Crystal	Symmetry	Case	Method	Remark	Result
bixbyite In2O3	Ia-3	Be on In's site, C2-symmetric In site, charge -1, Be relaxed off the site, no free-carrier scattering, 1e20 defects/cm³	HSE06 (partly with r²SCAN force constants) + T-matrix and Boltzmann transport	the same calculation in r2SCAN missed its lab check on dopants that give free carriers	mean phonon-defect scattering rate from the mass change alone (0.5 THz) 0.012 ns⁻¹; mean phonon-defect scattering rate from the mass change alone (1 THz) 0.18 ns⁻¹; mean phonon-defect scattering rate from the mass change alone (1.5 THz) 0.83 ns⁻¹; mean phonon-defect scattering rate from the mass change alone (2 THz) 2.4 ns⁻¹; mean phonon-defect scattering rate from the mass change alone (3 THz) 11 ns⁻¹; mean phonon-defect scattering rate from the mass change alone (4 THz) 35 ns⁻¹
3C-silicon carbide	F$\bar{4}$3m	Si-site Pt, 1E20 defects/cc, defect charge +2, free-carrier scattering off	HSE06 (partly with r²SCAN force constants) + T-matrix and Boltzmann transport	the same calculation in r2SCAN missed its lab check on dopants that give free carriers; from a small supercell, whose images affect the defect strongly	mean phonon-defect scattering rate from the mass change alone (2 THz) 3.8 ns⁻¹; mean phonon-defect scattering rate from the mass change alone (3 THz) 51 ns⁻¹; mean phonon-defect scattering rate from the mass change alone (4 THz) 760 ns⁻¹; mean phonon-defect scattering rate from the mass change alone (6 THz) 130 ns⁻¹; mean phonon-defect scattering rate from the mass change alone (8 THz) 65 ns⁻¹; mean phonon-defect scattering rate from the mass change alone (12 THz) 64 ns⁻¹
ZB indium phosphide	-	P-site Se, 1E20 defects/cc, defect charge +1, free-carrier scattering off	HSE06 (partly with r²SCAN force constants) + T-matrix and Boltzmann transport	the same calculation in r2SCAN missed its lab check on dopants that give free carriers	mean phonon-defect scattering rate from the mass change alone (0.5 THz) 0.0081 ns⁻¹; mean phonon-defect scattering rate from the mass change alone (1 THz) 0.18 ns⁻¹; mean phonon-defect scattering rate from the mass change alone (1.5 THz) 1.9 ns⁻¹; mean phonon-defect scattering rate from the mass change alone (2 THz) 7.3 ns⁻¹; mean phonon-defect scattering rate from the mass change alone (3 THz) 3.1 ns⁻¹
corundum (alumina)	-	Al-site Sn, 1E20 defects/cc, defect charge -1, free-carrier scattering off	r²SCAN + T-matrix and Boltzmann transport	this method missed its lab check on dopants that give free carriers	mean phonon-defect scattering rate from the mass change alone (2 THz) 1.1 ns⁻¹; mean phonon-defect scattering rate from the mass change alone (3 THz) 9.9 ns⁻¹; mean phonon-defect scattering rate from the mass change alone (4 THz) 90 ns⁻¹; mean phonon-defect scattering rate from the mass change alone (6 THz) 160 ns⁻¹; mean phonon-defect scattering rate from the mass change alone (8 THz) 78 ns⁻¹; mean phonon-defect scattering rate from the mass change alone (12 THz) 43 ns⁻¹
rock-salt magnesium oxide	-	Mg-site Sc, 1E20 defects/cc, defect charge +1, free-carrier scattering off	r²SCAN + T-matrix and Boltzmann transport	this method missed its lab check on dopants that give free carriers	mean phonon-defect scattering rate from the mass change alone (2 THz) 0.072 ns⁻¹; mean phonon-defect scattering rate from the mass change alone (3 THz) 0.45 ns⁻¹; mean phonon-defect scattering rate from the mass change alone (4 THz) 2.0 ns⁻¹; mean phonon-defect scattering rate from the mass change alone (6 THz) 34 ns⁻¹; mean phonon-defect scattering rate from the mass change alone (8 THz) 51 ns⁻¹; mean phonon-defect scattering rate from the mass change alone (12 THz) 14 ns⁻¹
indium gallium zinc oxide	R3m	Ga-site W, ordered approximant, net defect charge +3 e, 1×10²⁶ defects/m³, e-ph scattering omitted	HSE06 (partly with r²SCAN force constants) + T-matrix and Boltzmann transport	the same calculation in r2SCAN missed its lab check on dopants that give free carriers; the real, disordered material conducts heat much less well	mean phonon-defect scattering rate from the mass change alone (0.5 THz) 0.015 ns⁻¹; mean phonon-defect scattering rate from the mass change alone (1 THz) 0.26 ns⁻¹; mean phonon-defect scattering rate from the mass change alone (1.5 THz) 1.6 ns⁻¹; mean phonon-defect scattering rate from the mass change alone (2 THz) 6.6 ns⁻¹; mean phonon-defect scattering rate from the mass change alone (3 THz) 13 ns⁻¹; mean phonon-defect scattering rate from the mass change alone (4 THz) 47 ns⁻¹
w-aluminum nitride	-	Al-site Si, 1E20 defects/cc, defect charge +1, free-carrier scattering off	HSE06 (partly with r²SCAN force constants) + T-matrix and Boltzmann transport	the same calculation in r2SCAN missed its lab check on dopants that give free carriers	mean phonon-defect scattering rate from the mass change alone (2 THz) 0.00020 ns⁻¹; mean phonon-defect scattering rate from the mass change alone (3 THz) 0.0010 ns⁻¹; mean phonon-defect scattering rate from the mass change alone (4 THz) 0.0036 ns⁻¹; mean phonon-defect scattering rate from the mass change alone (6 THz) 0.026 ns⁻¹; mean phonon-defect scattering rate from the mass change alone (8 THz) 0.18 ns⁻¹; mean phonon-defect scattering rate from the mass change alone (12 THz) 0.26 ns⁻¹
AlSb	F-43m	B on Sb's site, charge -2, no free-carrier scattering, 1e20 defects/cm³	HSE06 (partly with r²SCAN force constants) + T-matrix and Boltzmann transport	the same calculation in r2SCAN missed its lab check on dopants that give free carriers	mean phonon-defect scattering rate from the mass change alone (0.5 THz) 0.049 ns⁻¹; mean phonon-defect scattering rate from the mass change alone (1 THz) 0.76 ns⁻¹; mean phonon-defect scattering rate from the mass change alone (1.5 THz) 4.2 ns⁻¹; mean phonon-defect scattering rate from the mass change alone (2 THz) 16 ns⁻¹; mean phonon-defect scattering rate from the mass change alone (3 THz) 72 ns⁻¹